First-principles data

Formula; Symmetry; observed; Method; Result
Li5Cd2Bi5; P4mm; -; r²SCAN+rVV10; "ρ_calc 7.73 g cm⁻³; E_hull (compound itself excluded from the hull) 73 meV per atom; cohesive energy 2.25 eV atom⁻¹; N(EF) 0.31 per eV per atom"
Y3Ni2Ge3; Cmcm; -; r²SCAN; "ρ_calc 6.58 g cm⁻³; E_hull (compound itself excluded from the hull) -8 meV per atom; cohesive energy 5.04 eV atom⁻¹; N(EF) 0.30 per eV per atom"
MgIn2Se4; R-3m; -; r²SCAN+rVV10; "ρ_calc 5.01 g cm⁻³; E_hull (compound itself excluded from the hull) -12 meV per atom; cohesive energy 3.47 eV atom⁻¹"
Ba2AuTl; P4/mmm; -; r²SCAN; "ρ_calc 8.00 g cm⁻³; E_hull (compound itself excluded from the hull) 35 meV per atom; cohesive energy 3.02 eV atom⁻¹; N(EF) 0.70 per eV per atom"
K3Li(SO4)2; P-3m1; -; r²SCAN; "ρ_calc 2.74 g cm⁻³; E_hull (compound itself excluded from the hull) 25 meV per atom; cohesive energy 4.37 eV atom⁻¹"
W(PO4)N; P4mm; -; r²SCAN; "ρ_calc 5.76 g cm⁻³; cohesive energy 5.82 eV atom⁻¹"
Cs2HI3Cl2; C2/m; -; r²SCAN; "ρ_calc 3.65 g cm⁻³; E_hull (compound itself excluded from the hull) 46 meV per atom; cohesive energy 2.42 eV atom⁻¹"
Cu2GeTe3; Imm2; Cu2GeTe3 (phase not stated): density 5.92 g/cm³; r²SCAN+D4; "ρ_calc 6.09 g cm⁻³; E_hull (compound itself excluded from the hull) 14 meV per atom; N(EF) 0.15 per eV per atom"
Be2Re2N3; P-3m1; -; r²SCAN; "ρ_calc 11.17 g cm⁻³; cohesive energy 6.01 eV atom⁻¹; N(EF) 0.09 per eV per atom"
Cu2Ga2Te3S; C2; -; r²SCAN+rVV10; "ρ_calc 5.76 g cm⁻³; E_hull (compound itself excluded from the hull) 29 meV per atom; cohesive energy 3.50 eV atom⁻¹"
YAl3C3; R3m; -; r²SCAN+rVV10; "ρ_calc 3.90 g cm⁻³; E_hull (compound itself excluded from the hull) 26 meV per atom; cohesive energy 5.95 eV atom⁻¹"
zirconium dodecaboride; Fm-3m; density 3.63 g/cm³ (D2f (UB12 type), X-ray density); PBEsol; "ρ_calc 3.67 g cm⁻³; N(EF) 0.10 per eV per atom"
rock-salt tin monophosphide; Fm-3m; density 5.86 g/cm³ (NaCl type, high-pressure phase quenched to ambient, powder X-ray diffraction); r²SCAN; "ρ_calc 5.81 g cm⁻³; cohesive energy 3.32 eV atom⁻¹; N(EF) 0.304 per eV per atom"
LaB2O4Cl; P-1; -; r²SCAN; "ρ_calc 3.98 g cm⁻³; E_hull (compound itself excluded from the hull) -7 meV per atom; cohesive energy 6.58 eV atom⁻¹"
Zr2Ag2Al; I4/mmm; -; r²SCAN; "ρ_calc 7.44 g cm⁻³; E_hull (compound itself excluded from the hull) 36 meV per atom; cohesive energy 4.38 eV atom⁻¹; N(EF) 0.54 per eV per atom"
Rb2Tl2V2O7; P-3m1; -; r²SCAN; "ρ_calc 5.40 g cm⁻³; cohesive energy 4.88 eV atom⁻¹"